{"compound": "a free-standing (001) film of 6 cation layers cut from monoclinic (P21/c) ZrO2", "system": "2×1 cell, bare, doped with 1 Al for Zr and 1 F for O per 54 Å² cell, dopants in the second cation layer", "method": "r2SCAN+rVV10", "remark": "not checked against measurements", "average change in bond vectors upon doping, cation layer 1 counted from the surface near the dopants [Å]": 0.25, "average change in bond vectors upon doping, cation layer 2 counted from the surface near the dopants [Å]": 0.26, "average change in bond vectors upon doping, cation layer 3 counted from the surface near the dopants [Å]": 0.06, "average change in bond vectors upon doping, cation layer 4 counted from the surface near the dopants [Å]": 0.02, "average change in bond vectors upon doping, cation layer 5 counted from the surface near the dopants [Å]": 0.01, "average change in bond vectors upon doping, cation layer 6 counted from the surface near the dopants [Å]": 0.01}